{"formula": "In-Ga-Zn oxide (amorphous, 1:4:1 metal atomic ratio)", "case": "Ga atom (bonded to 4 O; 3.93 Å from the defect) at an O vacancy (charge 0; the missing O was bonded to 3 Ga; nearest metals Ga at 1.4 Å, Ga at 1.7 Å, Ga at 2.4 Å, Ga at 3.5 Å and In at 3.6 Å)", "xc": "LAK on r2SCAN geometries", "remark": "such values missed their lab check; a learned potential made the glass", "⁷¹Ga C_Q [MHz]": -17.0}
{"formula": "amorphous In-Ga oxide (In:Ga = 1:5)", "case": "Ga atom (bonded to 4 O at 1.81 to 1.86 Å) (the lower in coupling of 2 such), defect-free, quenched sample 8", "xc": "r2SCAN", "remark": "such values missed their lab check; a learned potential made the glass", "⁷¹Ga C_Q [MHz]": 16.4, "quadrupolar asymmetry parameter η_Q": 0.64}
{"formula": "amorphous gallium zinc oxide with an atomic Ga:Zn ratio of 2:1", "case": "Ga atom (bonded to 4 O; 3.02 Å from the defect) at an O vacancy holding one H (charge +1; as H on metal; the missing O was bonded to 3 Ga; nearest metals Ga at 1.7 Å, Ga at 2.1 Å, Ga at 3.0 Å, Ga at 3.0 Å and Zn at 3.1 Å)", "xc": "HSE06 on r2SCAN geometries", "remark": "such values missed their lab check; a learned potential made the glass", "⁷¹Ga C_Q [MHz]": -14.3}
{"formula": "amorphous gallium zinc oxide with an atomic Ga:Zn ratio of 5:1", "case": "Ga atom (bonded to 5 O; 2.95 Å from the defect) at interstitial H (charge -1; as H on metal; nearest metals Ga at 1.6 Å, Zn at 2.2 Å, Zn at 2.8 Å, Ga at 2.9 Å and Ga at 3.0 Å)", "xc": "LAK on r2SCAN geometries", "remark": "such values missed their lab check; a learned potential made the glass; usually not the lowest form at this charge; the sign means little, as η is near 1", "⁷¹Ga C_Q [MHz]": -7.2}
{"formula": "amorphous indium gallium oxide with an atomic In:Ga ratio of 2:1", "case": "Ga atom (bonded to 6 O; 3.80 Å from the defect) at an O vacancy (charge 0; the missing O was bonded to 4 In; nearest metals In at 1.6 Å, In at 2.2 Å, In at 2.2 Å, In at 2.6 Å and In at 3.6 Å)", "xc": "HSE06 on r2SCAN geometries", "remark": "such values missed their lab check; a learned potential made the glass", "⁷¹Ga C_Q [MHz]": -16.2}
{"formula": "amorphous gallium zinc oxide with an atomic Ga:Zn ratio of 1:2", "case": "Ga atom (bonded to 4 O; 2.92 Å from the defect) at interstitial H (charge -1; as H on metal; nearest metals Zn at 1.6 Å, Zn at 1.7 Å, Zn at 2.3 Å, Zn at 2.5 Å and Ga at 2.9 Å)", "xc": "LAK on r2SCAN geometries", "remark": "such values missed their lab check; a learned potential made the glass; usually not the lowest form at this charge", "⁷¹Ga C_Q [MHz]": 15.5}
{"formula": "Ga2O3 in the amorphous state", "case": "Ga atom (bonded to 5 O; 3.12 Å from the defect) at an O vacancy (charge 0; the missing O was bonded to 3 Ga; nearest metals Ga at 1.6 Å, Ga at 1.6 Å, Ga at 2.7 Å, Ga at 3.1 Å and Ga at 3.6 Å)", "xc": "LAK on r2SCAN geometries", "remark": "such values missed their lab check; a learned potential made the glass; the sign means little, as η is near 1", "⁷¹Ga C_Q [MHz]": 11.2}
{"formula": "In-Ga-Zn oxide (amorphous, 2:1:2 metal atomic ratio)", "case": "Ga atom (bonded to 4 O at 1.79 to 1.94 Å), defect-free, quenched sample 7", "xc": "r2SCAN", "remark": "such values missed their lab check; a learned potential made the glass", "⁷¹Ga C_Q [MHz]": 33.0, "quadrupolar asymmetry parameter η_Q": 0.47}
{"formula": "amorphous indium gallium oxide with an atomic In:Ga ratio of 1:2", "case": "Ga atom (bonded to 4 O; 3.23 Å from the defect) at interstitial H (charge -1; as a hydroxyl; nearest metals Ga at 2.4 Å, Ga at 2.5 Å, Ga at 2.8 Å, In at 2.9 Å and In at 3.2 Å)", "xc": "LAK on r2SCAN geometries", "remark": "such values missed their lab check; a learned potential made the glass; metals trap two of the electrons, and in HSE06 such forms are almost never as stable as charge +1; includes a lasting rearrangement of the glass", "⁷¹Ga C_Q [MHz]": -13.6}
{"formula": "In-Ga-Zn oxide (amorphous, 1:2:1 metal atomic ratio)", "case": "Ga atom (bonded to 4 O; 3.40 Å from the defect) at an O vacancy holding one H (charge -1; as H on metal; the missing O was bonded to 1 In, 1 Ga and 1 Zn; nearest metals Zn at 1.7 Å, Ga at 1.9 Å, In at 2.6 Å, Ga at 3.0 Å and Ga at 3.4 Å)", "xc": "LAK on r2SCAN geometries", "remark": "such values missed their lab check; a learned potential made the glass; it may ionize in a larger cell; metals trap two of the electrons, and in HSE06 such forms are almost never as stable as charge +1", "⁷¹Ga C_Q [MHz]": 8.6}
{"formula": "In-Ga-Zn oxide (amorphous, 1:3:6 metal atomic ratio)", "case": "Ga atom (bonded to 4 O at 1.82 to 1.93 Å), defect-free, quenched sample 7", "xc": "r2SCAN", "remark": "such values missed their lab check; a learned potential made the glass", "⁷¹Ga C_Q [MHz]": 20.3, "quadrupolar asymmetry parameter η_Q": 0.55}
{"formula": "amorphous In-Ga-Zn oxide (In:Ga:Zn = 2:3:1)", "case": "Ga atom (bonded to 4 O; 3.54 Å from the defect) at an O vacancy holding one H (charge -1; as H on metal; the missing O was bonded to 1 In and 2 Ga; nearest metals Ga at 1.7 Å, In at 1.8 Å, Ga at 2.1 Å, Ga at 3.0 Å and Ga at 3.5 Å)", "xc": "r2SCAN", "remark": "such values missed their lab check; a learned potential made the glass; the structure isn't a minimum in HSE06; metals trap two of the electrons, and in HSE06 such forms are almost never as stable as charge +1; includes a lasting rearrangement of the glass", "⁷¹Ga C_Q [MHz]": -14.0, "quadrupolar asymmetry parameter η_Q": 0.57}
{"formula": "amorphous gallium zinc oxide with an atomic Ga:Zn ratio of 1:1", "case": "Ga atom (with a share of the trapped electrons; neighbours O at 1.84, 1.91 and 2.04 Å; nearest metal Zn at 2.41 Å; 4.08 Å from the defect) at interstitial H (charge -1; as a hydroxyl; nearest metals Zn at 2.2 Å, Ga at 2.5 Å, Zn at 2.5 Å, Zn at 2.7 Å and Ga at 3.0 Å)", "xc": "HSE06 on r2SCAN geometries", "remark": "such values missed their lab check; a learned potential made the glass; metals trap two of the electrons", "⁷¹Ga C_Q [MHz]": -27.7, "quadrupolar asymmetry parameter η_Q": 0.86}
{"formula": "In-Ga-Zn oxide (amorphous, 1:3:2 metal atomic ratio)", "case": "Ga atom (bonded to 4 O at 1.84 to 1.87 Å), defect-free, quenched sample 6", "xc": "r2SCAN", "remark": "such values missed their lab check; a learned potential made the glass", "⁷¹Ga C_Q [MHz]": 19.0, "quadrupolar asymmetry parameter η_Q": 0.29}
{"formula": "In-Ga-Zn oxide (amorphous, 4:1:1 metal atomic ratio)", "case": "Ga atom (bonded to 5 O; 3.70 Å from the defect) at an O vacancy (charge +2; the missing O was bonded to 4 In; nearest metals In at 2.2 Å, In at 2.4 Å, In at 2.5 Å, In at 2.7 Å and In at 3.6 Å)", "xc": "LAK on r2SCAN geometries", "remark": "such values missed their lab check; a learned potential made the glass", "⁷¹Ga C_Q [MHz]": 11.7}
{"formula": "amorphous indium gallium oxide with an atomic In:Ga ratio of 1:1", "case": "Ga atom (bonded to 4 O; 3.04 Å from the defect) at an O vacancy holding two H (charge 0; as two H on metals; the missing O was bonded to 3 In and 1 Ga; nearest metals In at 1.9 Å, In at 2.1 Å, Ga at 2.4 Å, In at 2.5 Å and In at 3.9 Å)", "xc": "LAK on r2SCAN geometries", "remark": "such values missed their lab check; a learned potential made the glass", "⁷¹Ga C_Q [MHz]": -27.7}